formula	system	theory	remark	¹⁷O quadrupolar coupling constant C_Q [MHz]
amorphous In2O3	O atom (bonded to 4 In at 2.10 to 2.22 Å), defect-free, quenched sample 2	HSE06 on r²SCAN geometries	such values missed their lab check; a learned potential made the glass	-1.02
low-density amorphous structure of InGaZnO₄ at 5.24 grams per cubic centimetre	O atom (bonded to 1 In, 1 Ga and 1 Zn; to 1 In and 2 Ga without the defect; 2.16 Å from the defect) at an O vacancy (charge +2; the missing O was bonded to 1 Ga and 3 Zn; nearest metals Zn at 1.8 Å, Ga at 2.0 Å, Zn at 2.8 Å, Zn at 2.8 Å and In at 3.5 Å)	LAK on r²SCAN geometries	such values missed their lab check; a learned potential made the glass; includes a lasting rearrangement of the glass	4.74